With r2SCAN, we obtain for Al2Tl4MgCa2 (P-1) (P-1 chemical order, 33% hetero-pairs) a density of states within about 0.4 eV of the Fermi level of 0.364 states/eV per atom. With vdW-DF-cx, we obtain for Mg2Sr2SiGe (Ima2) a density of states within about 0.4 eV of the Fermi level of 0.158 states/eV per atom. With r2SCAN, we obtain for PuCo3 (R-3m) a density of states within about 0.4 eV of the Fermi level of 1.621 states/eV per atom, a spin polarisation near the Fermi level of -10.03 % and a largest spin moment on one atom of 4.351 μB. Calculations on ZnIr2YLa (Pmmn) (at a pressure of 1.5 GPa) with r2SCAN yield a density of states within about 0.4 eV of the Fermi level of 0.522 states/eV per atom. Calculations on Cr5B3 (I4/mcm) (+0.75% biaxial strain in the (001) plane) with HSE06 yield a density of states within about 0.4 eV of the Fermi level of 0.520 states/eV per atom, an energy relative to the unstrained cell of 2.067 meV/atom and a mean in-plane stress, positive in tension of 4.923 GPa. Calculations on Zr5HfN6 (P-62m) with r²SCAN+D3(BJ) yield a density of states within about 0.4 eV of the Fermi level of 0.550 states/eV per atom. Calculations on Ta5ZrB6 (C2/m) (ε_biax = -1% in the (001) plane) with PBEsol yield a density of states within about 0.4 eV of the Fermi level of 0.209 states/eV per atom, an energy relative to the unstrained cell of 3.855 meV/atom and a mean in-plane stress, positive in tension of -4.974 GPa. Calculations on Pt6IrMn (I4/mmm) (ε_biax = +2.4% in the (001) plane) with MS0 yield a density of states within about 0.4 eV of the Fermi level of 1.025 states/eV per atom and a largest spin moment on one atom of 4.183 μB. Calculations on Ga2Rh4CrAl (P4/mmm) with r2SCAN yield a density of states within about 0.4 eV of the Fermi level of 0.454 states/eV per atom, a shear modulus (Hill average) of 92.75 GPa, a Young's modulus (Hill average) of 242.3 GPa, a largest spin moment on one atom of 3.125 μB, a Poisson's ratio (Hill average) of 0.306 and a longitudinal speed of sound in a polycrystal of 5.853 km/s. Calculations on VMoP2 (P3m1) with MS2 yield a density of states within about 0.4 eV of the Fermi level of 0.496 states/eV per atom. Calculations on RhIrMn3Se8 (Cm) (at a pressure of 1 GPa) with LDA (remark: not the ground state) yield a density of states within about 0.4 eV of the Fermi level of 0.624 states/eV per atom, a spin polarisation near the Fermi level of -13.44 % and a largest spin moment on one atom of 3.833 μB. Calculations on RuCoNi2Si8 (R-3m) (at 12 GPa) with LDA (VWN) yield a density of states within about 0.4 eV of the Fermi level of 0.246 states/eV per atom. With mBEEF, we obtain for In4Au5AgSb4 (P-1) (ε_biax = +0.5% in the (100) plane) a density of states within about 0.4 eV of the Fermi level of 0.375 states/eV per atom. With PBEsol, we obtain for IrPtRh4Ni2Al8 (Imm2) a density of states within about 0.4 eV of the Fermi level of 0.456 states/eV per atom. Calculations on Mo16AgAu (C2/m) (+0.8% uniaxial strain along [100]) with r2SCAN yield a density of states within about 0.4 eV of the Fermi level of 0.817 states/eV per atom, an energy relative to the unstrained cell of 0.412 meV/atom and a uniaxial stress, positive in tension of 1.094 GPa. With r2SCAN, we obtain for NbMoCu2Al4 (C2) a density of states within about 0.4 eV of the Fermi level of 0.578 states/eV per atom. Calculations on Bi4GaSe7 (P-3m1) with r²SCAN+SOC yield a density of states within about 0.4 eV of the Fermi level of 0.259 states/eV per atom. Calculations on Mg2FePN4 (Fmm2) with optB86b-vdW yield a density of states within about 0.4 eV of the Fermi level of 0.315 states/eV per atom and a largest spin moment on one atom of 3.384 μB. Calculations on Ti4ZnRh (P4/nmm) (+1.5% uniaxial strain along [110]) with LDA yield a density of states within about 0.4 eV of the Fermi level of 0.783 states/eV per atom. Calculations on Ga5AlN5As (P3m1) with r²SCAN+rVV10 yield a density of states within about 0.4 eV of the Fermi level of 0.080 states/eV per atom. Calculations on GaFeMo (Imm2) (all spins aligned parallel) with mBEEF yield a density of states within about 0.4 eV of the Fermi level of 0.580 states/eV per atom, a spin polarisation near the Fermi level of 2.07 % and a largest spin moment on one atom of 1.740 μB. Calculations on TiW3Zr2C6 (P4mm) (ε_biax = +2% in the (100) plane) with PBEsol yield a density of states within about 0.4 eV of the Fermi level of 0.376 states/eV per atom, an energy relative to the unstrained cell of 14.39 meV/atom and a mean in-plane stress, positive in tension of 10.88 GPa. With r2SCAN, we obtain for FeCu2 (P21/m) (remark: not the ground state) a density of states within about 0.4 eV of the Fermi level of 0.711 states/eV per atom and a largest spin moment on one atom of 2.899 μB. Calculations on Pb2Ir3Co3Ca4 (R-3m) (ε_biax = +1% in the (0001) plane) with PBEsol yield a density of states within about 0.4 eV of the Fermi level of 1.012 states/eV per atom, a spin polarisation near the Fermi level of -34.68 %, a largest spin moment on one atom of 1.216 μB, an energy relative to the unstrained cell of 1.964 meV/atom and a mean in-plane stress, positive in tension of 1.870 GPa.